Calculated properties

- Ni(PF3)4 adsorbed on the PF3-precovered (1.8 nm⁻²), Al/Ni-terminated NiAl(110) surface, in-plane cell area 1.64 nm²: rev-vdW-DF2 q_Bader(ads) -0.10 e, adsorption-induced work function change -0.11 eV, highest harmonic wavenumber of the adsorbate 896 1/cm
- CH3O adsorbed on the Rh(111) surface precovered with 11.9 × 10^14 F atoms/cm², in-plane cell area 1.01 nm²: rev-vdW-DF2 q_Bader(ads) -0.17 e, adsorption-induced work function change -0.63 eV, highest harmonic wavenumber of the adsorbate 3058 1/cm
- Co(Me-amd)2 adsorbed on Si-terminated CoSi2(111) precovered with 8.1 H per nm², 1.49 nm² cell, Me-amd: N,N'-dimethylacetamidinate: rev-vdW-DF2 (remark: it may split as it lands; the layer has a lower arrangement that the search missed) q_Bader(ads) -1.13 e, adsorption-induced work function change -1.06 eV, highest harmonic wavenumber of the adsorbate 3066 1/cm
- CH2CH2I adsorbed on the Ir(111) surface precovered with 4.8 × 10^14 I atoms/cm², in-plane cell area 1.03 nm²: rev-vdW-DF2 q_Bader(ads) 0.04 e, adsorption-induced work function change -0.04 eV, highest harmonic wavenumber of the adsorbate 3050 1/cm
- atomic H adsorbed on Ru(0001) precovered with 2.5 (MeCp) per nm², 1.59 nm² cell: rev-vdW-DF2 q_Bader(ads) -0.28 e, adsorption-induced work function change 0.01 eV, highest harmonic wavenumber of the adsorbate 1114 1/cm
- Hf(N(CH3)2)3 adsorbed on Si-terminated HfSi(210) (axes b < c < a): rev-vdW-DF2 q_Bader(ads) 0.09 e, ΔΦ (after minus before adsorption) at one adsorbate per 2.14 nm² -0.81 eV, highest harmonic wavenumber of the adsorbate 3022 1/cm
- atomic I adsorbed on Si-terminated C54-TiSi2(111) precovered with 15.4 F per nm², in-plane cell area 1.36 nm²: rev-vdW-DF2 (remark: the surface itself rearranges; the layer rearranges into a lower form than its reference; the layer has a lower arrangement that the search missed; may include a further rebuilding of the surface) q_Bader(ads) -0.35 e, adsorption-induced work function change -0.19 eV, highest harmonic wavenumber of the adsorbate 151 1/cm
- Mo((CH3)3CN)2(N(CH3)2)2 adsorbed on Si-terminated tetragonal MoSi2(112) precovered with 1.8 (CH3)3CN per nm², 1.65 nm² cell: rev-vdW-DF2 (remark: the surface itself rearranges) q_Bader(ads) -1.72 e, adsorption-induced work function change -0.66 eV, highest harmonic wavenumber of the adsorbate 3129 1/cm
- Cl2 adsorbed on fluorinated monoclinic ZrO2(-111), with 18.0 F per nm², coverage 0.75 per nm², intact: r2SCAN+rVV10 (remark: the surface is metastable, as it has a lower form) total Bader charge summed over the adsorbate atoms, net of nuclear charge 0.03 e, vacuum level shift ΔE_vac due to adsorption -0.18 eV
- SiH3CH3 adsorbed on the Si-terminated (011) surface of MnP-type RhSi (axes b < a < c) with 8.8 Cl per nm² adsorbed beforehand, in-plane cell area 1.58 nm²: rev-vdW-DF2 (remark: a pose with a barely broken bond is lower; an adsorbed state may be short-lived) q_Bader(ads) 0.01 e, adsorption-induced work function change 0.02 eV, highest harmonic wavenumber of the adsorbate 3025 1/cm
- SiHCl2 on Si-terminated TaSi2(10-12) with 7.9 Br atoms per nm² preadsorbed, in-plane cell area 1.53 nm²: rev-vdW-DF2 (remark: the surface itself rearranges; the layer rearranges into a higher form than its reference, and a lower one may exist; the layer has a lower arrangement that the search missed; may include a further rebuilding of the surface) q_Bader(ads) -0.07 e, adsorption-induced work function change 0.01 eV, highest harmonic wavenumber of the adsorbate 2198 1/cm
- GaMe3 adsorbed on bare ZrN(100), coverage 0.73 per nm², intact: r2SCAN+rVV10 total Bader charge summed over the adsorbate atoms, net of nuclear charge -0.23 e, work function change upon adsorption 0.08 eV
- InMe3 adsorbed on fluorinated hexagonal La2O3(0001), with 15.0 F per nm², non-dissociative adsorption, θ = 0.83 nm⁻²: r2SCAN+rVV10 (remark: one of several forms of this termination; the surface is metastable, as it has a lower form) total Bader charge summed over the adsorbate atoms, net of nuclear charge 0.03 e, vacuum level shift ΔE_vac due to adsorption -0.03 eV
- adsorbed pyridine on a clean GaP(110) surface, non-dissociative adsorption, θ = 0.80 nm⁻²: r2SCAN+rVV10 total Bader charge summed over the adsorbate atoms, net of nuclear charge 0.08 e, vacuum level shift ΔE_vac due to adsorption -1.18 eV
- CH2CH2I adsorbed on Mo(110) precovered with 8.9 Cl per nm², 1.12 nm² cell: rev-vdW-DF2 (remark: the layer rearranges into a higher form than its reference, and a lower one may exist) q_Bader(ads) -0.42 e, adsorption-induced work function change 0.39 eV, highest harmonic wavenumber of the adsorbate 3115 1/cm
- cyclo[CCHCHCHCH] adsorbed on Al/Ir-terminated IrAl(110) precovered with 4.9 AlCl per nm², in-plane cell area 1.02 nm²: rev-vdW-DF2 (remark: the layer rearranges into a higher form than its reference, and a lower one may exist) q_Bader(ads) -0.73 e, adsorption-induced work function change -0.26 eV, highest harmonic wavenumber of the adsorbate 3134 1/cm
- AlH3Cl adsorbed on Al/Ru-terminated RuAl(110): rev-vdW-DF2 q_Bader(ads) -0.12 e, ΔΦ (after minus before adsorption) at one adsorbate per 1.01 nm² 0.30 eV, highest harmonic wavenumber of the adsorbate 1723 1/cm
- SiH3SiHSiH3 adsorbed on Si-terminated tetragonal WSi2(112) precovered with 12.9 O per nm², 1.24 nm² cell: rev-vdW-DF2 (remark: the surface itself rearranges; may include a further rebuilding of the surface) q_Bader(ads) 0.01 e, adsorption-induced work function change -0.36 eV, highest harmonic wavenumber of the adsorbate 2182 1/cm
- SiBr4 adsorbate on a distorted, bare cubic TaN(100) slab, non-dissociative adsorption, θ = 0.65 nm⁻²: r2SCAN+rVV10 (remark: partly dissociated, with a bond stretched by over 18%; the thin slab distorts; the surface is metastable, as it has a lower form; at best metastable, as a reacted form is lower in r2SCAN+rVV10) total Bader charge summed over the adsorbate atoms, net of nuclear charge -1.05 e, work function change upon adsorption 1.00 eV
- hexafluorobutadiene adsorbed on fluorinated anatase TiO2(101), with 5.2 terminal F and 5.2 bridging F per nm², non-dissociative adsorption, θ = 0.86 nm⁻²: r2SCAN+rVV10 (remark: the gap nearly closes, so it's sensitive to the cell and method) total Bader charge summed over the adsorbate atoms, net of nuclear charge 0.09 e, vacuum level shift ΔE_vac due to adsorption -0.36 eV
- NiCp(NO) adsorbed on Si-terminated NiSi2(111) precovered with 2.6 N(CH3)2 per nm², in-plane cell area 1.15 nm²: rev-vdW-DF2 q_Bader(ads) -1.77 e, adsorption-induced work function change 0.13 eV, highest harmonic wavenumber of the adsorbate 3161 1/cm
- Al(CH3)2 adsorbed on Al-terminated Al3Ta(110) precovered with 17.2 F per nm², 1.4 nm² cell: rev-vdW-DF2 (remark: the surface itself rearranges; the layer rearranges into a lower form than its reference; may include a further rebuilding of the surface; the layer is metastable) q_Bader(ads) 0.94 e, adsorption-induced work function change -0.04 eV, highest harmonic wavenumber of the adsorbate 3027 1/cm
- SiH3CH3 adsorbed on Ni/Si-terminated NiSi(111) precovered with 1.9 dmap per nm², 1.54 nm² cell, dmap: 1-dimethylamino-2-propoxide: rev-vdW-DF2 (remark: an adsorbed state may be short-lived; the layer has a lower arrangement that the search missed) q_Bader(ads) -0.03 e, adsorption-induced work function change 0.40 eV, highest harmonic wavenumber of the adsorbate 3014 1/cm
- ScBr–ScSi(010) adsorption system (scandium/silicon surface termination, Miller indices in the c < a < b setting): rev-vdW-DF2 q_Bader(ads) -0.10 e, ΔΦ (after minus before adsorption) at one adsorbate per 1.16 nm² 0.44 eV, highest harmonic wavenumber of the adsorbate 232 1/cm